Calculated properties

compound & symmetry & system & functional & remark & result \\
\hline
pre-reaction complex of the gas-phase protolysis TiF$_4$ + CH$_3$CH$_2$OH → Ti(CH$_3$CH$_2$O)F$_3$ + HF & - & S = 0 & ωB97X-D3(BJ) & - & H-F distance (bond that the reaction forms) 2.49 Å; H-F Mayer bond order (bond that the reaction forms) 0.00 \\
one O$_2$ molecule on free-standing graphene with a single-ring six-atom vacancy cluster edged by 6 C-H groups (one H per rim carbon) & - & permeation TS & r²SCAN+rVV10 & - & harmonic wavenumber of the guest with the sheet held still (highest mode) 1254 cm-1; harmonic wavenumber of the guest with the sheet held still (2nd highest mode) 264 cm-1; harmonic wavenumber of the guest with the sheet held still (3rd highest mode) 246 cm-1; harmonic wavenumber of the guest with the sheet held still (4th highest mode) 226 cm-1; harmonic wavenumber of the guest with the sheet held still (5th highest mode) 208 cm-1 \\
GaN(0001) with H$_2$O on one quarter of the topmost Ga atoms and OH on all the others & - & band of the torsion of OH bonded to Ga (mixed with the Ga-O stretch of OH bonded to Ga; the highest in wavenumber of 4 such; one mode per cell), simulation cell of 1.0 nm² & r²SCAN+rVV10 & the slab has an unscreened polarization field & share of the named motion in the band 49 % \\
the reaction SiHCl3* → SiCl3* + H* on Si-terminated Mo3Si(110) precovered with 3.7 PF3 per nm² & - & 1.35 nm² cell & RPBE//rev-vdW-DF2 & it binds differently on the clean surface; the clean surface's value is doubtful & energy of the transition state less that on the clean surface, both relative to the gas 1.09 eV \\
In-Ga-Zn oxide (amorphous, 1:1:4 metal atomic ratio) & - & O atom (bonded to 4 Zn; 2.21 Å from the defect) at an O vacancy (charge +2; the missing O was bonded to 1 In and 2 Zn; nearest metals Zn at 1.9 Å, Zn at 2.2 Å, Zn at 2.6 Å, In at 3.0 Å and In at 3.4 Å) & LAK on r²SCAN geometries & such values missed their lab check; a learned potential made the glass & quadrupole coupling C_Q of ¹⁷O 1.57 MHz \\
product complex of the gas-phase ligand exchange Sb(N(CH3)2)3 + AlCl3 → Sb(N(CH3)2)2Cl + Al(N(CH3)2)Cl2 & - & S = 0 & r²SCAN-D4//ωB97X-D3(BJ) & not checked against measurements & enthalpy at 298 K relative to the separated reactants -202.0 kJ/mol \\
hydroxyl-terminated monoclinic HfO$_2$ ($\bar{1}$11) (terminal OH: 2.3 nm⁻², bridging OH: 2.3 nm⁻², H$_2$O: 2.3 nm⁻²) & - & surface Hf atom (bonded to 6 O, and to O of the adsorbate; 2.0 Å below the adsorbate-free surface's top heavy atom) beside intact adsorbed MeOH, adsorbed at an areal density of 0.76/nm² & r²SCAN ΔSCF on r²SCAN+rVV10 geometries & its lab check passed, but had no case like this; less sure for a transition metal in a compound & core-level Hf 4f7/2 binding-energy shift (relative to the substrate's own line) 0.27 eV; initial-state part of the Hf 4f7/2 shift (relative to the substrate's own line) 0.15 eV; final-state (screening) part of the Hf 4f7/2 shift (relative to the substrate's own line) 0.12 eV \\
monoclinic HfO2(001) on amorphous SiO2 & - & Si atom (bonded to 4 O at 1.62 to 1.67 Å; 5.1 Å from the defect's centre; 0.6 Å into the amorphous SiO2 from the interface) at interstitial H (charge +1; 0.6 Å into the amorphous SiO2 from the interface) in a stack & HSE06 hybrid DFT & one small model of the interface & intrinsic-atomic-orbital (IAO) charge of Si (ground state) 1.76 e \\
tungsten & Pm$\bar{3}$n & substitutional zinc, energetically preferred site among the inequivalent ones & PBEsol on r²SCAN geometries & not checked against measurements & solution energy (against bulk Zn) 0.98 eV \\
MgZn3Se4 & P-43m & Ru on Mg's site, an ordered alloy & HSE06 hybrid DFT & - & emission width at 300 K (hole capture at charge -1) 0.25 eV \\
4H-SiC & P63mc & Be on Si's site next to Cl on C's site, in its lowest form at each charge & DD-r²SCAN & not checked against measurements & relaxation volume (charge +1, Fermi level at the valence band top) 6.9 Å³; relaxation volume (charge +1, Fermi level at the conduction band bottom) 7.3 Å³; slope of the formation energy with tensile biaxial strain in the (001) plane (charge +1, Fermi level at the valence band top) -221 meV/%; slope of the formation energy with tensile strain under uniaxial stress along [100] (charge +1, Fermi level at the valence band top, minimum over orientations) -93 meV/%; slope of the formation energy with tensile strain under uniaxial stress along [100] (charge +1, Fermi level at the valence band top, maximum over orientations) -86 meV/% \\
film of Hf$_{0.5}$Zr$_{0.5}$O$_2$ on SiO$_2$-covered Si(001) & - & interstitial H (charge +1; 7.8 Å into the Si from the Si/SiO2 interface at the channel's lower face; nearest its centre are H at 0.0 Å, Si at 1.6 Å and Si at 1.6 Å) in a stack & PBEsol on HSE06 geometries & atoms' shifts narrowly missed their lab check; one small model of the interface & initial-state Si 2p binding-energy shift caused by the defect (one atom 4.1 Å from the defect's centre) 0.26 eV \\
formation of H$_3$PO$_4$ and Si(OH)$_3$(OOH) from Si(OH)$_3$(OP(O)(OH)$_2$) and H$_2$O$_2$ in aqueous solution & - & purely implicit solvation in pure water, undissociated molecules at 1 M & DLPNO-CCSD(T)/CBS//B3LYP-D4 plus ωB97M-V/SMD solvation & checked against only a few measurements & Gibbs energy of reaction at 25 °C 17.0 kJ/mol \\
HI adsorbed on Si-terminated tetragonal MoSi2(112) precovered with 6.5 I per nm² & - & 1.24 nm² cell & optB88-vdW//rev-vdW-DF2 & the same calculation in rev-vdW-DF2 missed its lab check on clean surfaces; the surface itself rearranges; an adsorbed state may be short-lived; the layer has a lower arrangement that the search missed & change in adsorption energy from the clean surface (positive if weaker) 0.03 eV \\
fluorinated alpha-Al$_2$O$_3$(0001), 10.2 F/nm² & - & ligand transfer F* + AlCl(CH3)2 → CH3* + AlFCl(CH3), which hands CH3 to a top Al atom (originally bonded to 2 O and 2 F; already with 2 CH3 in place of as many F), cell area 1.37 nm² & transition-state theory on ωB97M-V//r²SCAN+rVV10 & r2SCAN+rVV10 missed its lab check on barriers; a lower path may exist; the barrier may be largely the molecule's release from another site; the products lie above the transition state; the starting surface has a lower form & log10 of the rate constant of crossing the barrier in s⁻¹ (from the adsorbed state, 150 °C) -20.4; log10 of the rate constant of crossing the barrier in s⁻¹ (from the adsorbed state, 250 °C) -14.3; log10 of the rate constant of crossing the barrier in s⁻¹ (from the adsorbed state, 350 °C) -10.1 \\
rupture of the Si–Si bond in SiH(OH)$_2$-SiH$_3$ (a cluster representing silicon) by hydrolysis in aqueous medium with H$_3$PO$_4$ as promoter & - & reactants plus 3 explicit H2O, etchant conc. 1 M, direct non-adduct route & ωB97M-V/C-PCM//B3LYP-D4 & this method missed its lab check; the change with temperature is unreliable & log10 of the Eyring rate per bond in s⁻¹ (80 °C, 1 mol/L of etchant) -4.0; log10 of the Eyring rate per bond in s⁻¹ (160 °C, 1 mol/L of etchant) -2.8 \\
Si(100)-(2×1), with one NH2 and one H on each dimer, and every NH2 on the same side of the row & - & band of the antisymmetric deformation of CH3 bonded to N (mixed with the antisymmetric deformation of CH3 bonded to C; 6 modes per cell) at the reacting site after the step N-H* + Hf(NEtMe)4 → N-Hf(NEtMe)3* + HNEtMe, 1.2 nm² cell & DFT (PBEsol) & not checked against measurements; the product may have lower forms; rough, from few k-points & infrared intensity (per cell, summed over both in-plane directions) 39 km/mol \\
amorphous InGaZnO$_4$ with 6.9 × 10¹⁴ OH groups/cm² & - & reaction OH* + H2S → SH* + H2O (surface group's replacement), simulation cell of area 1.16 nm² & RPBE//r²SCAN+rVV10 & not checked against measurements; a higher saddle may lie on the way; one patch of a glass that a learned potential made; other bonds change too; the saddle covers only a later part of the step; the saddle covers only part of the step & reverse barrier (largest rise from a minimum to a saddle) 0.91 eV \\
splitting of Al(CH$_3$)$_3$* into Al(CH$_3$)$_2$* and CH$_3$* on the aluminum-terminated (100) face of RuAl already carrying 14.9 adsorbed fluorine atoms per square nanometer & - & A = 1.07 nm² & harmonic transition-state theory on RPBE//rev-vdW-DF2 & the surface itself rearranges & log10 of the forward rate constant in s⁻¹ (200 °C) 0.7; log10 of the forward rate constant in s⁻¹ (300 °C) 2.6; log10 of the forward rate constant in s⁻¹ (400 °C) 3.8; log10 of the backward rate constant in s⁻¹ (300 °C, per site at unit coverages) 3.2 \\
ZrB2 & P6/mmm & Be migration by the vacancy mechanism, on Zr's site, paired with a vacancy of Zr, rich limits set by the pure elements or spontaneous vacancies, ignoring other compounds & optB86b-vdW on r²SCAN geometries & the same calculation in r2SCAN missed its lab check; may not be converged with the cell's size; an upper bound; diffusion in real samples may be far faster & activation energy of diffusion with equilibrium vacancies (Zr-rich) 9.66 eV; activation energy of diffusion with equilibrium vacancies (B-rich) 6.50 eV \\
aqueous Y-O scission with HCl as the etching species (YF$_2$(H$_2$O)-OY(OH)$_2$(H$_2$O) cluster for Y$_2$O$_3$) & - & reactants plus 3 explicit H2O, preformed etchant complex conc. 1 M, incoming group attaches to the metal first & ωB97M-V/C-PCM//B3LYP-D4 & this method missed its lab check; the metal has fewer neighbors than in many solids, so may react far more easily than its film; the metal may hold too few waters; ωB97M-V's barriers on metals are below measured ones; forms with a further bridge, which can be much lower, were left out & Gibbs energy barrier at 25 °C (largest rise from the reactants or any minimum reached first) 56.1 kJ/mol; log10 of the Eyring rate per bond in s⁻¹ (25 °C, 1 mol/L of preassociated etchant) 3.0 \\
amorphous GaZnO_x (Ga/Zn = 1/5) & - & O atom (neighbours Zn at 1.82 Å (which has 4 O), Zn at 1.88 Å (4 O), Zn at 1.92 Å (4 O); 3.14 Å from the defect) at an O vacancy holding one H (charge +1; as H on metal; the missing O was bonded to 4 Zn; nearest metals Zn at 1.8 Å, Zn at 1.9 Å, Zn at 2.6 Å, Zn at 2.7 Å and Zn at 3.1 Å) & r2SCAN meta-GGA & not checked against measurements; a learned potential made the glass; without the cell's charged background, about 0.2 eV higher per unit of positive charge; with the core hole its sign may differ & initial-state O 1s binding-energy shift (relative to its element's mean in the defect-free film) -0.63 eV; initial-state O 1s binding-energy shift (relative to the same atom without the defect) -0.53 eV \\
hydroxylated anatase TiO2(001), with 4.7 terminal OH per nm² & - & C atom (in C7H11NTi; bonded to H, 2 C and Ti; one of 5 alike) of the adsorbed product of the step O-H* + O-Ti(C5H5)(NMe2)2* → (O)2Ti(C5H5)(NMe2)* + HNMe2 (earlier: TiCp(NMe2)3 binds at O-H and loses NMe2 as HNMe2), coverage 0.78 per nm² & HSE06 ΔSCF on r²SCAN+rVV10 geometries & not checked against measurements; the real surface's full reconstruction is left out; the product may have lower forms & core-level C 1s binding-energy shift (relative to C bonded to H, 2 C and Ti in gaseous TiCp(NMe2)3) 0.05 eV \\
the reaction Cu(P(CH3)3)(Cp)* → Cu(P(CH3)3)* + (Cp)* on Al-terminated θ-CuAl2(001) precovered with 2.7 CH3CH(CH2)CH3 per nm² & - & 1.83 nm² cell & optB88-vdW//rev-vdW-DF2 & the same calculation in rev-vdW-DF2 missed its lab check on clean surfaces' barriers; the surface itself rearranges; a bond is so stretched that an adsorbate may be little more than its pieces; the layer rearranges into a higher form than its reference, and a lower one may exist; the saddle has no imaginary mode on a rigid slab; the search may have missed a lower arrangement of the layer & activation barrier from the adsorbed reactant 0.12 eV \\
NH$_2$NH on MeCp-covered Ir(211) (MeCp coverage 1.6 nm⁻²) & - & A = 1.82 nm² & r²SCAN+rVV10//rev-vdW-DF2 & the same calculation in rev-vdW-DF2 missed its lab check on clean surfaces; the clean surface's cell may differ in width & change in adsorption energy from the clean surface (positive if weaker) 0.30 eV \\
amorphous SnO$_2$ network & - & one H2O molecule & rev-vdW-DF2 on r²SCAN+rVV10 geometries & not checked against measurements; a learned potential made the glass; for the intact gas, which may also react with the glass; may be too low, as a cell with no path isn't counted; in some cells the barrier is only a lower bound for its path & barrier to permeation (highest point of the easiest path through the glass, relative to the free gas, median from one cell) 2.52 eV; barrier to diffusion (highest point of the easiest path through the glass, relative to the lowest site, median from one cell) 2.98 eV \\
the reactant complex of the gas-phase abstraction Zn(C2H5)2 + NH2 → Zn(CH3CH)(C2H5) + NH3 & - & doublet & ωB97X-D3(BJ) & - & entropy at 298 K and 1 bar relative to the separated reactants -121.5 J/(mol K); Zn-N distance (additional bond between the two reactants) 1.83 Å; Zn-N Mayer bond order (additional bond between the two reactants) 0.98; total Hirshfeld charge on the first reactant's atoms 0.30 e; net spin population on the first reactant's atoms 0.98 \\
monoclinic (P21/c) HfO2 with Ca on 3.12% of the cation sites and W on 3.12% of the cation sites & - & stress-free, one quasi-random Hf30CaWO64 cell & r²SCAN+rVV10 & - & mean static permittivity (at fixed strain) 17.9; lowest principal static permittivity (at fixed strain) 14.5; middle principal static permittivity (at fixed strain) 18.7; highest principal static permittivity (at fixed strain) 20.4 \\
single adatom of Zr at a step of type A (square microfacet) on Ru(0001) & - & - & transition-state theory on PBEsol & the same calculation in r2SCAN+rVV10 missed its lab check on barriers & rate per path of descending the step by a hop (25 °C) 2.9 s⁻¹; rate per path of descending the step by a hop (100 °C) 690 s⁻¹; rate per path of descending the step by a hop (250 °C) 360000 s⁻¹; rate per path of descending the step by a hop (400 °C) 1.1e+07 s⁻¹ \\
bixbyite indium(III) oxide & Ia$\bar{3}$ & technetium substituting for indium, In sublattice position coordinated by 6 O atoms, mean separation 2.19 Å, total spin magnetization 2 μB (charge state +2), 3 μB (charge state +1), metastable state of the +1 defect & HSE06 hybrid DFT & the host also self-traps holes; such energies were too low in their lab check & vertical emission energy if radiative (hole capture at charge +1) 0.56 eV \\
hydroxylated (101) surface of α-cristobalite SiO$_2$, 4.9 OH nm⁻², all single silanols & - & reaction O-Fe(C5H5)* + H2 → O-FeH* + CpH (co-reactant's ligand exchange; following O-H* + FeCp2 → O-Fe(C5H5)* + CpH; the grafted Fe is bonded to one O and one OH of the surface), surface supercell of 1.63 nm² & r²SCAN+rVV10 & not checked against measurements & adsorption energy before reaction (negative if bound) -0.06 eV; reaction energy (from the separated reactants to the separated products) 1.32 eV; reaction energy (from the separated reactants to the adsorbed products, before desorption) 0.24 eV; desorption energy of the gaseous product 1.09 eV \\
amorphous As$_2$Se$_3$ network & - & reaction As-Se + HF → As-F + H-Se of one molecule with one As-Se bond, local geometry of one site selected for a low transition state: As–Se 2.49 Å, As–Se–As 90°, 3 Se nearest neighbours at the attacked As, 2 As at the leaving Se & rev-vdW-DF2 on r²SCAN+rVV10 geometries & barely checked against measurements; a learned potential made the glass; probably about 0.2 eV too low, to judge by coupled cluster on molecules & transition-state energy (relative to the free gas and the empty glass) 0.45 eV; activation barrier (from the molecule's lowest state beside the bond) 0.69 eV \\